Computed values

RbK4AuP2 [P63/mmc] by r²SCAN+rVV10 => in-plane electron effective mass m*ab 0.39 m_e, electron mass parallel to the c-axis 0.22 m_e
Cs₂ScI₅ [I4mm] by r²SCAN+rVV10 => in-plane electron effective mass m*ab 2.3 m_e
LaIrSe3 [Pnma] by DFT (r2SCAN) => electron effective mass along b 0.41 m_e, effective mass of electrons along the crystallographic a axis 0.84 m_e, electron mass parallel to the c-axis 1.3 m_e
NaPmSe₂ [R-3m] by r²SCAN+rVV10 => in-plane electron effective mass m*ab 0.44 m_e, electron mass parallel to the c-axis 0.62 m_e
NaCaHoH₆ [P-6] by DFT (r2SCAN) => in-plane electron effective mass m*ab 1.6 m_e, electron mass parallel to the c-axis 0.59 m_e
Tl3Sc2PuS6 [C2/m] by DFT (r2SCAN) => electron effective mass along b 20 m_e, me* at 11° from [10−1] 20 m_e, me* at 3° from [101] 29 m_e
SrNb₃O₇N [Cm] by DFT (r2SCAN) => electron effective mass along b 0.66 m_e
Ag₂NiCr₂S₆ [C2/m] by DFT (r2SCAN) => effective mass of electrons at an angle of 9° to the crystallographic c axis 0.98 m_e, effective mass of electrons at an angle of 9° to the normal of the (100) plane 1.4 m_e, electron effective mass along b 3.5 m_e
Rb₂GeTeSe₂ [C2/m] by r²SCAN+rVV10 => electron effective mass along b 0.82 m_e, me* at 3° from the ab-plane normal 0.89 m_e, electron effective mass along a direction 3° from [100] 1.4 m_e
BaCo3V2O8(OH)2 [R-3m] by r²SCAN+U => in-plane electron effective mass m*ab 12 m_e, electron mass parallel to the c-axis 19 m_e
ErInSnCl₆ [P312] by r²SCAN+rVV10 => in-plane electron effective mass m*ab 1.5 m_e, electron mass parallel to the c-axis 1.5 m_e
Ba4MgRe2O12 [R3m] by DFT (r2SCAN) => in-plane electron effective mass m*ab 1.8 m_e, electron mass parallel to the c-axis 4.8 m_e
platinum(II) sulfate [Ibam] by r²SCAN+rVV10 => electron mass parallel to the c-axis 0.41 m_e, effective mass of electrons along the crystallographic a axis 0.47 m_e, electron effective mass along b 35 m_e
Na₃BaSr₂As₂P [Amm2] by r²SCAN+rVV10 => effective mass of electrons along the crystallographic a axis 0.21 m_e, electron mass parallel to the c-axis 0.79 m_e, electron effective mass along b 1.1 m_e
Ba₃SrMg₂Si₄O₁₄ [Cm] by DFT (r2SCAN) => electron effective mass along b 0.46 m_e, effective mass of electrons along the crystallographic a axis 0.46 m_e, electron mass parallel to the c-axis 0.53 m_e
RbSrCdBr5 [C2/c] by r²SCAN+rVV10 => electron effective mass along b 0.43 m_e, me* at 3° from [101] 0.45 m_e, me* at 2° from [10−1] 0.48 m_e